* AlTi₂N in P6₃/mmc, neutral vacancy on the aluminum sublattice: PBEsol on r2SCAN geometries (remark: not checked against measurements) defect formation energy with the Al chemical potential set to bulk Al 3.17 eV
* interstitial F in a-InGaZnO₄ at a reduced density of 5.53 g/cm³, fluoride when the charge is -1, F bridging Zn, In and In at 2.13, 2.16 and 2.38 Å respectively, Fermi level at the CB minimum, chemical potential set by ½F₂: r²SCAN (remark: a learned potential made the glass; not checked against measurements; one site in one model) energy required to form the defect in charge state -1 -3.28 eV
* an interstitial N2 molecule in amorphous In-Zn oxide (In:Zn = 1:3), at a site beside a void where it rests at charge 0 as an N2 molecule, with N bonded to Zn at 2.23 Å, and N bonded to Zn at 2.38 Å, Fermi level at the conduction band minimum, against N2 gas: HSE (remark: a learned potential made the glass; not checked against measurements; without dispersion; one site in one model) energy required to form the defect in charge state 0 2.86 eV
* chlorine interstitial defect in a-Ga-Zn-O, Ga/Zn = 1/5, at a site where it relaxes in charge state -1 to a chloride ion with Cl–Zn bond lengths of 2.37, 2.41 and 2.81 Å, Fermi level at the CBM, relative to ½Cl₂: HSE (remark: a learned potential made the glass; not checked against measurements; one site in one model) energy required to form the defect in charge state -1 -1.21 eV
* Ni(CH3C(O)CHC(CH2)O) adsorbed on Ni/Si-terminated NiSi(010) (axes b < a < c): RPBE//rev-vdW-DF2 (remark: the same calculation in rev-vdW-DF2 missed its lab check) formation energy relative to Ni(s), CH₄(g), H₂O(g) and H₂(g) 5.67 eV
* NbB2 in P6/mmm, neutral Nb vacancy: r²SCAN (remark: not checked against measurements; the ideal crystal is unstable in this method) defect formation energy with the Nb chemical potential set to bulk Nb 1.35 eV
* N vacancy near the Si₃N₄/Al₀.₂₅Ga₀.₇₅N interface, polar faces of Al₀.₂₅Ga₀.₇₅N, 3.3 Å into the Al0.25Ga0.75N from interface 2, the N face, (000-1), of Al0.25Ga0.75N against Si3N4, at a site bonded to 1 Al + 3 Ga, Fermi level at the VBM of Al0.25Ga0.75N, against N2 molecules: HSE (remark: one site in one model; not checked against measurements) formation energy of the +2 charge state 0.14 eV, formation energy of the +1 charge state 0.97 eV, formation energy of the 0 charge state 4.22 eV, formation energy of the -1 charge state 6.77 eV
* Mo(HN(CH3)2)N adsorbed on Mo/N-terminated β-Mo2N(001): optB88-vdW//rev-vdW-DF2 (remark: the same calculation in rev-vdW-DF2 missed its lab check; the program warned about an electronic state) formation energy relative to Mo(s), CH₄(g), NH₃(g) and H₂(g) 1.25 eV
* Ta(NH)I adsorbed on N-terminated ε-TaN(10-11): r2SCAN+rVV10//rev-vdW-DF2 (remark: the same calculation in rev-vdW-DF2 missed its lab check) formation energy relative to Ta(s), HI(g), NH₃(g) and H₂(g) -3.53 eV
* V_O near the a-Al₂O₃/a-SiO₂ interface, 3.1 Å from interface 1 in a-SiO₂, coordinated by 2 Si, E_F at the a-Al₂O₃ VBM, chemical potential referenced to O₂ molecules: r²SCAN (remark: one site in one model; not checked against measurements) formation energy of the 0 charge state 5.42 eV
* Al(acac) adsorbed on Ru(10-11), acac: acetylacetonate: rev-vdW-DF2 (remark: this method missed its lab check) formation energy relative to Al(s), CH₄(g), H₂O(g) and H₂(g) 1.35 eV
* vacancy on the bcc Mo(310) surface, ideal bulk termination: RPBE (remark: not checked against measurements) formation energy relative to the bulk 0.30 eV